Calculated properties

- AuCl3 [P21/c], +1% biaxial strain in the (001) plane, other dimensions held: r²SCAN+D3(BJ) CBM effective mass 2.08 m_0
- C6Cl2P2S4 [P2_1/c]: HSE06+D3(BJ) CBM effective mass 1.47 m_0
- dimorphite (tetraarsenic trisulfide) [Pnma]: r²SCAN+D3(BJ) CBM effective mass 1.00 m_0
- SnZnHf2O6 [R3]: rev-vdW-DF2 CBM effective mass 1.27 m_0
- PbTl2Se2O8 [R-3m]: PBEsol CBM effective mass 0.60 m_0
- Mg3Ga3Si2SbO14 [P321]: HSE06 CBM effective mass 0.38 m_0
- CaGe2S3 [I4/mmm]: PBEsol CBM effective mass 0.13 m_0
- BaPtP6 [C2/m]: vdW-DF (remark: doubtful) CBM effective mass 0.36 m_0